Relaxed structures from a DFT study of a neutral Zn atom on In's site in clean InAs(001)-β2(2×4)

They can include metastable forms and reference structures, such as a clean host or a free molecule. Learned potentials proposed many of the starting structures, and made any amorphous part.

A slab (As88H24In75Zn, net moment 1 μB), relaxed in r2SCAN+rVV10 with the first 56 atoms held:
188
Lattice="17.2042 0 0 0 17.2042 0 0 0 27.5" pbc="T T F"
H 0.987 0 6
H 3.314 0 6
H 7.615 0 6
H 9.589 0 6
H 11.916 0 6
H 16.217 0 6
H 3.314 4.301 6
H 5.288 4.301 6
H 7.615 4.301 6
H 11.916 4.301 6
H 13.89 4.301 6
H 16.217 4.301 6
H 0.987 8.602 6
H 3.314 8.602 6
H 7.615 8.602 6
H 9.589 8.602 6
H 11.916 8.602 6
H 16.217 8.602 6
H 3.314 12.903 6
H 5.288 12.903 6
H 7.615 12.903 6
H 11.916 12.903 6
H 13.89 12.903 6
H 16.217 12.903 6
As 2.15 0 6.994
As 6.452 0 6.994
As 10.753 0 6.994
As 15.054 0 6.994
As 2.15 4.301 6.994
As 6.452 4.301 6.994
As 10.753 4.301 6.994
As 15.054 4.301 6.994
As 2.15 8.602 6.994
As 6.452 8.602 6.994
As 10.753 8.602 6.994
As 15.054 8.602 6.994
As 2.15 12.903 6.994
As 6.452 12.903 6.994
As 10.753 12.903 6.994
As 15.054 12.903 6.994
In 2.15 2.15 8.514
In 6.452 2.15 8.514
In 10.753 2.15 8.514
In 15.054 2.15 8.514
In 2.15 6.452 8.514
In 6.452 6.452 8.514
In 10.753 6.452 8.514
In 15.054 6.452 8.514
In 2.15 10.753 8.514
In 6.452 10.753 8.514
In 10.753 10.753 8.514
In 15.054 10.753 8.514
In 2.15 15.054 8.514
In 6.452 15.054 8.514
In 10.753 15.054 8.514
In 15.054 15.054 8.514
As 4.317 2.102 10.049
As 12.926 2.097 10.043
As 0.022 2.171 10.042
As 0.023 6.426 10.029
As 8.622 6.419 10.025
As 4.325 6.502 10.024
As 12.924 6.51 10.028
As 4.317 10.705 10.048
As 12.926 10.7 10.043
As 0.023 10.774 10.043
As 0.025 15.025 10.03
As 8.622 15.021 10.026
As 4.324 15.105 10.025
As 12.923 15.113 10.029
As 8.632 2.177 10.05
As 8.632 10.78 10.05
In 4.351 4.317 11.496
In 12.968 4.31 11.48
In 8.676 8.584 11.538
In 4.351 12.92 11.496
In 12.969 12.913 11.482
In 0.06 17.193 11.549
In 8.675 17.186 11.539
In 0.123 4.305 11.57
In 8.739 4.315 11.584
In 0.061 8.593 11.55
In 4.419 8.587 11.622
In 13.035 8.597 11.634
In 0.131 12.905 11.574
In 8.743 12.917 11.585
In 4.417 17.189 11.623
In 13.029 17.199 11.636
As 6.522 4.294 13
As 15.123 4.329 13.001
As 6.523 12.901 13.001
As 15.127 12.939 13
As 2.249 4.349 13.081
As 10.886 4.349 13.08
As 2.224 8.552 13.095
As 6.568 8.599 13.125
As 10.827 8.554 13.095
As 2.257 12.94 13.091
As 10.887 12.949 13.085
As 2.22 17.156 13.095
As 6.566 17.201 13.126
As 10.823 17.162 13.1
As 15.171 8.575 13.154
As 15.168 17.175 13.152
In 2.279 2.166 14.521
In 10.785 2.173 14.527
In 15.137 2.211 14.549
In 2.298 10.754 14.536
In 10.797 10.764 14.524
In 15.148 10.821 14.544
In 6.532 2.193 14.583
In 6.534 6.398 14.572
In 15.143 6.383 14.649
In 6.537 10.799 14.578
In 6.535 15.002 14.575
In 2.151 6.432 14.705
In 10.927 6.433 14.702
In 2.148 15.033 14.701
In 10.926 15.037 14.703
In 15.14 14.988 14.654
As 0.133 2.218 15.989
As 12.936 2.198 15.99
As 0.143 10.828 15.989
As 12.949 10.813 15.987
As 4.386 2.219 16.092
As 8.675 2.25 16.098
As 4.388 6.359 16.099
As 8.689 6.364 16.096
As 4.411 10.8 16.114
As 8.683 10.837 16.092
As 4.383 14.971 16.101
As 8.689 14.972 16.1
As 0.007 6.411 16.293
As 13.072 6.419 16.292
As 0.008 15.016 16.296
As 13.069 15.025 16.298
In 8.709 0.009 17.454
In 4.422 8.567 17.497
In 8.698 8.602 17.452
In 4.353 17.2 17.468
In 13.287 0.152 17.585
In 16.995 0.155 17.568
In 13.324 8.757 17.56
In 17.015 8.759 17.56
In 13.184 4.152 17.74
In 13.189 12.762 17.748
In 4.45 12.895 17.745
In 17.107 4.156 17.758
In 4.471 4.288 17.757
In 8.566 4.314 17.774
In 17.116 12.763 17.763
In 8.627 12.905 17.753
As 2.107 0 18.906
As 6.535 0.028 18.886
As 10.954 0.021 18.9
As 2.13 8.596 18.878
As 10.984 8.637 18.854
As 6.585 8.505 18.976
As 2.23 4.271 19.248
As 10.838 4.27 19.241
As 15.146 0.885 19.32
As 15.164 9.486 19.314
As 2.24 12.88 19.276
As 10.853 12.912 19.269
As 15.136 3.379 19.375
As 15.147 11.979 19.378
As 6.537 12.9 19.43
As 6.512 4.393 19.485
In 10.216 6.606 20.28
In 2.88 1.986 20.406
In 10.165 1.993 20.411
In 2.851 6.584 20.376
In 2.885 10.567 20.397
In 10.211 10.603 20.372
In 2.88 15.202 20.386
In 10.185 15.226 20.386
Zn 6.228 6.663 20.582
In 6.515 1.944 20.697
In 6.462 10.485 20.713
In 6.529 15.327 20.699
As 8.343 7.449 21.9
As 4.479 7.299 22.226
As 4.448 1.237 22.315
As 8.594 1.247 22.315
As 4.421 9.775 22.323
As 8.606 9.827 22.258
As 4.444 15.961 22.303
As 8.615 15.971 22.304

A slab (As88H24In75Zn, net moment 1 μB), relaxed in r2SCAN+rVV10 with the first 56 atoms held:
188
Lattice="17.2042 0 0 0 17.2042 0 0 0 27.5" pbc="T T F"
H 0.987 0 6
H 3.314 0 6
H 7.615 0 6
H 9.589 0 6
H 11.916 0 6
H 16.217 0 6
H 3.314 4.301 6
H 5.288 4.301 6
H 7.615 4.301 6
H 11.916 4.301 6
H 13.89 4.301 6
H 16.217 4.301 6
H 0.987 8.602 6
H 3.314 8.602 6
H 7.615 8.602 6
H 9.589 8.602 6
H 11.916 8.602 6
H 16.217 8.602 6
H 3.314 12.903 6
H 5.288 12.903 6
H 7.615 12.903 6
H 11.916 12.903 6
H 13.89 12.903 6
H 16.217 12.903 6
As 2.15 0 6.994
As 6.452 0 6.994
As 10.753 0 6.994
As 15.054 0 6.994
As 2.15 4.301 6.994
As 6.452 4.301 6.994
As 10.753 4.301 6.994
As 15.054 4.301 6.994
As 2.15 8.602 6.994
As 6.452 8.602 6.994
As 10.753 8.602 6.994
As 15.054 8.602 6.994
As 2.15 12.903 6.994
As 6.452 12.903 6.994
As 10.753 12.903 6.994
As 15.054 12.903 6.994
In 2.15 2.15 8.514
In 6.452 2.15 8.514
In 10.753 2.15 8.514
In 15.054 2.15 8.514
In 2.15 6.452 8.514
In 6.452 6.452 8.514
In 10.753 6.452 8.514
In 15.054 6.452 8.514
In 2.15 10.753 8.514
In 6.452 10.753 8.514
In 10.753 10.753 8.514
In 15.054 10.753 8.514
In 2.15 15.054 8.514
In 6.452 15.054 8.514
In 10.753 15.054 8.514
In 15.054 15.054 8.514
As 4.318 2.102 10.05
As 12.926 2.097 10.043
As 0.022 2.17 10.042
As 0.023 6.425 10.028
As 8.622 6.418 10.025
As 4.325 6.502 10.025
As 12.924 6.509 10.028
As 4.318 10.705 10.05
As 12.926 10.7 10.043
As 0.022 10.774 10.043
As 0.023 15.029 10.028
As 8.621 15.022 10.025
As 4.326 15.105 10.026
As 12.924 15.112 10.028
As 8.631 2.178 10.051
As 8.631 10.779 10.051
In 4.354 4.317 11.497
In 12.968 4.309 11.482
In 0.056 8.592 11.549
In 8.68 8.583 11.539
In 4.356 12.92 11.499
In 12.969 12.913 11.481
In 8.677 17.186 11.539
In 0.119 4.305 11.568
In 8.743 4.315 11.586
In 4.419 8.587 11.622
In 13.033 8.596 11.633
In 0.12 12.909 11.569
In 8.74 12.917 11.584
In 0.057 17.194 11.55
In 4.422 17.189 11.626
In 13.033 17.198 11.634
As 6.525 4.296 13.005
As 15.124 4.329 13.004
As 6.526 12.898 13.009
As 15.124 12.935 13.004
As 6.571 -0.002 13.132
As 2.248 4.347 13.077
As 10.888 4.345 13.083
As 2.22 8.554 13.091
As 6.57 8.598 13.126
As 10.828 8.553 13.096
As 10.885 12.95 13.08
As 2.249 12.952 13.078
As 2.221 17.155 13.092
As 10.826 17.157 13.096
As 15.169 8.571 13.155
As 15.168 17.18 13.156
In 2.275 2.163 14.516
In 10.797 2.163 14.527
In 2.277 10.768 14.513
In 10.796 10.768 14.52
In 15.136 10.814 14.548
In 6.548 2.197 14.59
In 15.132 2.215 14.558
In 6.542 6.4 14.576
In 6.545 10.792 14.586
In 6.545 15.003 14.58
In 2.143 6.431 14.695
In 10.94 6.431 14.705
In 15.133 6.38 14.656
In 2.15 15.034 14.701
In 10.927 15.034 14.701
In 15.139 14.99 14.653
As 0.136 2.22 15.992
As 12.937 2.207 16.002
As 0.135 10.824 15.988
As 12.939 10.806 15.991
As 4.387 2.212 16.082
As 8.692 2.247 16.104
As 4.381 6.367 16.091
As 8.697 6.362 16.096
As 4.388 10.825 16.083
As 8.691 10.82 16.101
As 4.388 14.975 16.1
As 8.697 14.967 16.11
As 0.006 6.411 16.293
As 13.074 6.41 16.303
As 0.009 15.019 16.295
As 13.068 15.024 16.296
In 8.732 0.008 17.461
In 4.354 8.597 17.451
In 8.772 8.584 17.473
In 4.357 17.201 17.472
In 13.287 0.151 17.583
In 16.994 0.157 17.57
In 13.26 8.753 17.583
In 16.979 8.756 17.555
In 4.443 4.286 17.73
In 13.187 12.761 17.743
In 4.452 12.897 17.741
In 13.129 4.149 17.782
In 17.086 4.158 17.759
In 8.679 4.318 17.776
In 17.1 12.765 17.754
In 8.643 12.89 17.755
As 2.111 0.011 18.91
As 6.545 0.001 18.882
As 10.967 0.029 18.915
As 10.985 8.524 18.939
As 2.103 8.615 18.889
As 6.548 8.605 18.86
As 15.146 0.881 19.321
As 2.229 4.276 19.261
As 10.857 4.351 19.326
As 15.139 9.484 19.309
As 2.235 12.896 19.264
As 10.862 12.893 19.279
As 15.128 3.376 19.38
As 6.536 4.269 19.402
As 15.14 11.978 19.376
As 6.544 12.893 19.427
Zn 10.4 6.562 20.203
In 2.897 1.986 20.415
In 10.204 2.03 20.41
In 2.84 6.601 20.365
In 2.876 10.594 20.393
In 10.266 10.563 20.383
In 2.886 15.209 20.383
In 10.204 15.219 20.383
In 6.414 6.665 20.648
In 6.541 1.877 20.725
In 6.501 10.481 20.702
In 6.544 15.31 20.707
As 8.729 7.391 21.782
As 8.633 9.771 22.237
As 4.457 1.224 22.33
As 8.635 1.238 22.317
As 4.404 7.347 22.296
As 4.432 9.828 22.312
As 4.451 15.946 22.307
As 8.636 15.96 22.304

A slab (As88H24In75Zn, net moment 1 μB), relaxed in r2SCAN+rVV10 with the first 56 atoms held:
188
Lattice="17.2042 0 0 0 17.2042 0 0 0 27.5" pbc="T T F"
H 0.987 0 6
H 3.314 0 6
H 7.615 0 6
H 9.589 0 6
H 11.916 0 6
H 16.217 0 6
H 3.314 4.301 6
H 5.288 4.301 6
H 7.615 4.301 6
H 11.916 4.301 6
H 13.89 4.301 6
H 16.217 4.301 6
H 0.987 8.602 6
H 3.314 8.602 6
H 7.615 8.602 6
H 9.589 8.602 6
H 11.916 8.602 6
H 16.217 8.602 6
H 3.314 12.903 6
H 5.288 12.903 6
H 7.615 12.903 6
H 11.916 12.903 6
H 13.89 12.903 6
H 16.217 12.903 6
As 2.15 0 6.994
As 6.452 0 6.994
As 10.753 0 6.994
As 15.054 0 6.994
As 2.15 4.301 6.994
As 6.452 4.301 6.994
As 10.753 4.301 6.994
As 15.054 4.301 6.994
As 2.15 8.602 6.994
As 6.452 8.602 6.994
As 10.753 8.602 6.994
As 15.054 8.602 6.994
As 2.15 12.903 6.994
As 6.452 12.903 6.994
As 10.753 12.903 6.994
As 15.054 12.903 6.994
In 2.15 2.15 8.514
In 6.452 2.15 8.514
In 10.753 2.15 8.514
In 15.054 2.15 8.514
In 2.15 6.452 8.514
In 6.452 6.452 8.514
In 10.753 6.452 8.514
In 15.054 6.452 8.514
In 2.15 10.753 8.514
In 6.452 10.753 8.514
In 10.753 10.753 8.514
In 15.054 10.753 8.514
In 2.15 15.054 8.514
In 6.452 15.054 8.514
In 10.753 15.054 8.514
In 15.054 15.054 8.514
As 12.926 2.096 10.044
As 0.022 2.171 10.043
As 0.023 6.426 10.029
As 8.622 6.419 10.025
As 4.325 6.501 10.025
As 12.924 6.508 10.028
As 4.318 10.705 10.05
As 12.926 10.699 10.043
As 0.022 10.774 10.043
As 0.023 15.029 10.028
As 8.622 15.02 10.025
As 4.325 15.106 10.025
As 12.924 15.111 10.028
As 4.319 2.102 10.051
As 8.631 2.176 10.051
As 8.632 10.779 10.051
In 4.355 4.317 11.498
In 12.969 4.31 11.482
In 0.055 8.592 11.55
In 8.679 8.583 11.538
In 4.353 12.921 11.496
In 12.968 12.913 11.482
In 0.058 17.194 11.55
In 8.678 17.184 11.539
In 0.12 4.306 11.569
In 8.741 4.314 11.584
In 4.419 8.586 11.622
In 13.034 8.595 11.633
In 0.119 12.909 11.568
In 8.743 12.917 11.586
In 4.422 17.188 11.626
In 13.033 17.197 11.634
As 6.526 4.297 13.008
As 15.123 4.33 13.006
As 6.524 12.9 13.004
As 15.123 12.935 13.004
As 2.249 4.348 13.078
As 10.886 4.346 13.081
As 2.22 8.555 13.091
As 6.569 8.597 13.126
As 10.828 8.552 13.095
As 10.887 12.95 13.082
As 2.248 12.953 13.076
As 2.222 17.158 13.093
As 6.572 17.196 13.131
As 10.827 17.153 13.097
As 15.168 8.577 13.157
As 15.169 17.174 13.155
In 2.281 2.166 14.519
In 10.797 2.163 14.52
In 2.273 10.769 14.512
In 10.806 10.766 14.522
In 6.544 2.191 14.585
In 15.139 2.209 14.552
In 6.545 6.402 14.579
In 6.539 10.796 14.58
In 15.133 10.82 14.556
In 6.55 14.997 14.584
In 2.145 6.432 14.696
In 10.928 6.43 14.702
In 15.135 6.386 14.653
In 2.147 15.036 14.698
In 10.93 15.033 14.709
In 15.135 14.985 14.657
As 0.138 2.218 15.992
As 12.94 2.196 15.995
As 0.135 10.826 15.99
As 12.941 10.811 16.003
As 4.392 2.217 16.088
As 8.692 2.226 16.097
As 4.384 6.368 16.093
As 8.696 6.373 16.11
As 4.384 10.826 16.079
As 8.689 10.833 16.084
As 8.699 14.947 16.116
As 4.385 14.979 16.093
As 0.006 6.413 16.293
As 13.067 6.417 16.298
As 0.008 15.016 16.295
As 13.07 15.012 16.302
In 4.351 8.602 17.45
In 8.765 8.615 17.468
In 4.357 17.201 17.472
In 8.732 17.192 17.461
In 13.287 0.142 17.581
In 16.997 0.153 17.568
In 13.265 8.751 17.588
In 16.977 8.758 17.558
In 13.186 4.15 17.745
In 4.452 4.291 17.739
In 4.444 12.902 17.731
In 17.101 4.158 17.756
In 8.641 4.298 17.753
In 13.135 12.757 17.781
In 17.088 12.763 17.759
In 8.679 12.872 17.777
As 2.112 0.007 18.911
As 6.546 -0.001 18.882
As 2.102 8.608 18.889
As 6.545 8.596 18.858
As 10.973 8.696 18.935
As 10.969 17.193 18.914
As 15.147 0.878 19.317
As 2.236 4.274 19.265
As 10.86 4.274 19.277
As 15.141 9.483 19.314
As 10.855 12.82 19.328
As 2.23 12.894 19.262
As 15.141 3.374 19.378
As 6.542 4.281 19.425
As 15.131 11.979 19.378
As 6.537 12.905 19.403
Zn 10.38 10.63 20.238
In 10.276 6.625 20.346
In 2.9 1.982 20.414
In 10.191 1.971 20.415
In 2.864 6.598 20.36
In 2.856 10.59 20.397
In 2.886 15.204 20.385
In 10.217 15.162 20.38
In 6.545 1.873 20.726
In 6.5 6.699 20.68
In 6.417 10.514 20.667
In 6.542 15.306 20.706
As 8.725 9.777 21.81
As 8.638 7.389 22.213
As 4.459 1.223 22.33
As 8.63 1.208 22.327
As 4.426 7.336 22.291
As 4.414 9.817 22.319
As 4.451 15.945 22.307
As 8.642 15.93 22.294

A slab (As88H24In75Zn, net moment 1 μB), relaxed in r2SCAN+rVV10 with the first 56 atoms held:
188
Lattice="17.2042 0 0 0 17.2042 0 0 0 27.5" pbc="T T F"
H 0.987 0 6
H 3.314 0 6
H 7.615 0 6
H 9.589 0 6
H 11.916 0 6
H 16.217 0 6
H 3.314 4.301 6
H 5.288 4.301 6
H 7.615 4.301 6
H 11.916 4.301 6
H 13.89 4.301 6
H 16.217 4.301 6
H 0.987 8.602 6
H 3.314 8.602 6
H 7.615 8.602 6
H 9.589 8.602 6
H 11.916 8.602 6
H 16.217 8.602 6
H 3.314 12.903 6
H 5.288 12.903 6
H 7.615 12.903 6
H 11.916 12.903 6
H 13.89 12.903 6
H 16.217 12.903 6
As 2.15 0 6.994
As 6.452 0 6.994
As 10.753 0 6.994
As 15.054 0 6.994
As 2.15 4.301 6.994
As 6.452 4.301 6.994
As 10.753 4.301 6.994
As 15.054 4.301 6.994
As 2.15 8.602 6.994
As 6.452 8.602 6.994
As 10.753 8.602 6.994
As 15.054 8.602 6.994
As 2.15 12.903 6.994
As 6.452 12.903 6.994
As 10.753 12.903 6.994
As 15.054 12.903 6.994
In 2.15 2.15 8.514
In 6.452 2.15 8.514
In 10.753 2.15 8.514
In 15.054 2.15 8.514
In 2.15 6.452 8.514
In 6.452 6.452 8.514
In 10.753 6.452 8.514
In 15.054 6.452 8.514
In 2.15 10.753 8.514
In 6.452 10.753 8.514
In 10.753 10.753 8.514
In 15.054 10.753 8.514
In 2.15 15.054 8.514
In 6.452 15.054 8.514
In 10.753 15.054 8.514
In 15.054 15.054 8.514
As 4.318 2.109 10.049
As 12.927 2.102 10.047
As 0.022 2.172 10.044
As 8.632 2.182 10.049
As 0.022 6.425 10.03
As 8.622 6.419 10.024
As 4.324 6.502 10.022
As 12.925 6.51 10.03
As 4.317 10.702 10.048
As 12.927 10.695 10.044
As 0.022 10.771 10.043
As 8.632 10.777 10.049
As 0.022 15.028 10.029
As 8.622 15.02 10.023
As 4.325 15.102 10.024
As 12.924 15.107 10.031
In 4.362 4.323 11.502
In 12.961 4.315 11.491
In 8.673 8.582 11.543
In 4.366 12.916 11.495
In 12.954 12.905 11.483
In 8.673 17.188 11.528
In 0.121 4.307 11.573
In 8.742 4.318 11.588
In 0.06 8.591 11.551
In 4.433 8.584 11.622
In 13.021 8.595 11.64
In 0.128 12.906 11.566
In 8.737 12.915 11.582
In 0.055 17.194 11.55
In 4.424 17.191 11.614
In 13.037 17.198 11.631
As 6.529 4.313 13.01
As 15.123 4.332 13.009
As 6.528 12.882 13.011
As 15.123 12.928 12.998
As 2.251 4.35 13.078
As 10.882 4.362 13.093
As 2.228 8.545 13.084
As 10.821 8.546 13.1
As 6.569 8.596 13.131
As 10.877 12.933 13.088
As 2.257 12.952 13.072
As 2.224 17.165 13.084
As 6.569 17.201 13.12
As 10.825 17.165 13.083
As 15.167 8.573 13.158
As 15.169 17.174 13.164
In 2.286 2.169 14.518
In 10.789 2.17 14.513
In 2.316 10.76 14.495
In 10.718 10.753 14.538
In 15.129 10.817 14.547
In 6.544 2.199 14.569
In 15.136 2.215 14.559
In 6.591 6.407 14.606
In 6.585 10.785 14.611
In 6.545 14.998 14.561
In 15.137 14.971 14.649
In 2.172 6.43 14.705
In 10.861 6.438 14.741
In 15.13 6.386 14.66
In 2.172 15.044 14.681
In 10.902 15.04 14.675
As 0.14 2.225 15.991
As 12.933 2.205 15.993
As 0.158 10.804 15.96
As 12.912 10.774 15.966
As 4.396 2.223 16.08
As 8.685 2.242 16.083
As 4.403 6.382 16.095
As 4.403 10.806 16.085
As 4.394 14.974 16.095
As 8.688 14.955 16.099
As 8.68 6.5 16.19
As 8.677 10.689 16.172
As 0.013 6.391 16.289
As 13.058 6.401 16.292
As 0.021 15.039 16.279
As 13.053 15.043 16.278
In 8.714 0.002 17.437
Zn 8.693 8.597 17.449
In 4.371 0.002 17.455
In 4.443 8.595 17.497
In 17.101 8.731 17.545
In 13.279 0.162 17.589
In 17.003 0.17 17.577
In 13.15 8.723 17.591
In 4.472 4.303 17.73
In 8.631 4.345 17.706
In 0.152 12.783 17.694
In 8.602 12.838 17.696
In 12.907 12.775 17.676
In 4.497 12.884 17.722
In 13.157 4.149 17.765
In 17.114 4.15 17.778
As 6.67 8.601 18.813
As 10.812 8.596 18.78
As 2.123 0.022 18.898
As 6.546 0.004 18.88
As 10.951 0.022 18.894
As 2.164 8.595 18.915
As 15.134 11.877 18.939
As 15.146 9.494 19.193
As 15.145 0.88 19.324
As 2.253 4.282 19.262
As 10.831 4.292 19.261
As 2.313 12.882 19.311
As 10.768 12.872 19.309
As 15.134 3.373 19.382
As 6.554 4.294 19.408
As 6.553 12.879 19.425
In 10.189 6.628 20.348
In 2.911 1.995 20.411
In 10.174 2.004 20.401
In 2.906 6.581 20.4
In 10.158 10.511 20.382
In 2.929 10.557 20.434
In 2.9 15.24 20.386
In 10.183 15.23 20.372
In 6.546 1.898 20.706
In 6.558 6.731 20.652
In 6.555 10.436 20.68
In 6.546 15.298 20.687
As 4.469 1.23 22.322
As 8.623 1.229 22.317
As 4.483 7.33 22.301
As 8.635 7.328 22.298
As 4.492 9.809 22.337
As 8.623 9.809 22.333
As 4.467 15.954 22.307
As 8.625 15.953 22.302

A slab (As88H24In75Zn, net moment 1 μB), relaxed in r2SCAN+rVV10 with the first 56 atoms held:
188
Lattice="17.2042 0 0 0 17.2042 0 0 0 27.5" pbc="T T F"
H 0.987 0 6
H 3.314 0 6
H 7.615 0 6
H 9.589 0 6
H 11.916 0 6
H 16.217 0 6
H 3.314 4.301 6
H 5.288 4.301 6
H 7.615 4.301 6
H 11.916 4.301 6
H 13.89 4.301 6
H 16.217 4.301 6
H 0.987 8.602 6
H 3.314 8.602 6
H 7.615 8.602 6
H 9.589 8.602 6
H 11.916 8.602 6
H 16.217 8.602 6
H 3.314 12.903 6
H 5.288 12.903 6
H 7.615 12.903 6
H 11.916 12.903 6
H 13.89 12.903 6
H 16.217 12.903 6
As 2.15 0 6.994
As 6.452 0 6.994
As 10.753 0 6.994
As 15.054 0 6.994
As 2.15 4.301 6.994
As 6.452 4.301 6.994
As 10.753 4.301 6.994
As 15.054 4.301 6.994
As 2.15 8.602 6.994
As 6.452 8.602 6.994
As 10.753 8.602 6.994
As 15.054 8.602 6.994
As 2.15 12.903 6.994
As 6.452 12.903 6.994
As 10.753 12.903 6.994
As 15.054 12.903 6.994
In 2.15 2.15 8.514
In 6.452 2.15 8.514
In 10.753 2.15 8.514
In 15.054 2.15 8.514
In 2.15 6.452 8.514
In 6.452 6.452 8.514
In 10.753 6.452 8.514
In 15.054 6.452 8.514
In 2.15 10.753 8.514
In 6.452 10.753 8.514
In 10.753 10.753 8.514
In 15.054 10.753 8.514
In 2.15 15.054 8.514
In 6.452 15.054 8.514
In 10.753 15.054 8.514
In 15.054 15.054 8.514
As 4.318 2.105 10.048
As 12.927 2.098 10.044
As 0.022 2.171 10.043
As 8.632 2.179 10.049
As 0.022 6.427 10.029
As 8.622 6.419 10.023
As 4.325 6.503 10.023
As 12.925 6.508 10.03
As 4.318 10.701 10.049
As 12.927 10.694 10.046
As 0.021 10.772 10.044
As 8.631 10.779 10.048
As 0.022 15.027 10.03
As 8.622 15.021 10.023
As 4.325 15.106 10.024
As 12.924 15.114 10.032
In 4.369 4.32 11.497
In 12.952 4.309 11.484
In 8.673 8.584 11.536
In 4.355 12.919 11.491
In 12.967 12.91 11.479
In 0.06 17.195 11.549
In 8.673 17.186 11.535
In 13.024 -0.001 11.639
In 0.128 4.306 11.567
In 8.736 4.316 11.587
In 0.055 8.591 11.552
In 4.43 8.583 11.625
In 13.028 8.59 11.643
In 0.12 12.906 11.571
In 8.741 12.916 11.581
In 4.433 17.192 11.621
As 6.526 4.297 13.012
As 15.122 4.33 12.996
As 6.523 12.898 12.997
As 15.122 12.93 13.007
As 6.575 0.009 13.133
As 10.879 4.35 13.086
As 2.257 4.355 13.071
As 10.818 8.547 13.098
As 2.225 8.561 13.086
As 6.574 8.585 13.133
As 2.25 12.947 13.075
As 10.887 12.945 13.079
As 2.228 17.15 13.084
As 10.818 17.165 13.1
As 15.168 8.569 13.165
As 15.168 17.179 13.159
In 2.315 2.164 14.493
In 10.717 2.173 14.535
In 15.13 2.221 14.546
In 2.286 10.767 14.519
In 10.786 10.762 14.518
In 6.591 2.201 14.611
In 6.596 6.391 14.605
In 6.543 10.792 14.571
In 15.135 10.814 14.56
In 6.545 15.004 14.564
In 2.178 6.442 14.688
In 10.848 6.432 14.721
In 15.128 6.369 14.655
In 2.163 15.029 14.694
In 10.911 15.032 14.693
In 15.136 14.987 14.653
As 0.158 2.206 15.96
As 12.911 2.192 15.965
As 0.14 10.824 15.992
As 12.933 10.802 15.995
As 4.405 2.224 16.078
As 4.404 6.367 16.09
As 4.396 10.818 16.082
As 8.683 10.819 16.089
As 4.393 14.974 16.094
As 8.687 14.976 16.103
As 8.683 2.354 16.174
As 8.684 6.242 16.193
As 0.02 6.438 16.276
As 13.044 6.439 16.276
As 0.014 14.993 16.288
As 13.062 15 16.289
In 8.704 0.052 17.404
In 8.71 8.549 17.411
In 4.385 0.003 17.454
In 17.09 0.132 17.54
In 4.378 8.592 17.459
In 13.185 0.13 17.557
In 13.271 8.756 17.595
In 17.002 8.769 17.581
In 0.156 4.186 17.694
In 12.875 4.184 17.698
In 4.55 4.295 17.74
Zn 8.603 4.295 17.739
In 4.463 12.893 17.733
In 8.626 12.893 17.742
In 13.163 12.745 17.762
In 17.114 12.75 17.776
As 6.553 0.003 18.883
As 10.918 0.005 18.911
As 15.127 3.277 18.927
As 2.125 8.619 18.896
As 6.553 8.6 18.881
As 10.942 8.611 18.888
As 2.147 17.2 18.92
As 15.147 0.889 19.199
As 10.661 4.284 19.19
As 2.329 4.284 19.293
As 6.666 4.287 19.341
As 15.143 9.483 19.324
As 2.251 12.879 19.27
As 10.837 12.879 19.275
As 15.136 11.976 19.384
As 6.541 12.886 19.423
In 2.924 1.969 20.426
In 10.148 2.006 20.391
In 2.9 6.634 20.388
In 10.175 6.597 20.351
In 2.913 10.585 20.416
In 10.172 10.577 20.407
In 2.904 15.184 20.396
In 10.181 15.192 20.386
In 6.545 1.926 20.681
In 6.546 6.657 20.661
In 6.548 10.475 20.718
In 6.548 15.304 20.694
As 4.488 1.224 22.327
As 8.609 1.23 22.312
As 4.477 7.336 22.3
As 8.621 7.33 22.283
As 4.469 9.817 22.329
As 8.624 9.81 22.326
As 4.467 15.946 22.309
As 8.626 15.952 22.306
